DFT results

Crystal  Symmetry  Case  Method  Remark  a_iso(¹⁷O) [MHz]  ¹⁷O anisotropic hfi parameter (A∥ − a)/2 [MHz]  Quadrupolar coupling constant χ of oxygen-17 [MHz]  Integrated spin magnetization in the atom's Voronoi volume [electrons]
theta-alumina  C2/m  (N(O) + V(Al)) complex, charge 0, spin 1, on the Al site with 4 O at a mean 1.77 Å and the O site with 3 Al at a mean 1.83 Å, about Cs symmetry, nucleus: O with 4 Al at 1.84 to 1.99 Å, 2.55 Å from the atom with the most spin, mean of 2 alike  PBEsol on HSE06 geometries  -  -4.40  -1.99  -0.91  0.023
monoclinic hafnium oxide  -  (Mg(Hf) + W(Hf)) complex, charge -2, spin 1, about C1 symmetry, nucleus: O with 2 Hf at 2.04 to 2.09 Å and 1 W at 2.06 Å, 2.06 Å from the atom with the most spin  DD-PBE0 on HSE06 geometries  -  2.27  -2.79  -2.82  0.083
monoclinic zirconia  P2_1/c  (Cl(O) + Ge(Zr)) complex, charge 0, spin 1/2, on the O site with 3 Zr at a mean 2.09 Å, about C1 symmetry, nucleus: O with 1 Ge at 1.99 Å and 2 Zr at 2.09 Å, 1.99 Å from the atom with the most spin  PBEsol on HSE06 geometries  this charge is never the stable one  -17.0  -7.74  -2.66  0.053